DFT results

We ran r2SCAN on Au substituting for Ag (next to 10 Ag and 2 Ni) in NiAg8 [I4/mmm] (1 in 24) and found that its energy of substitution is -0.29 eV.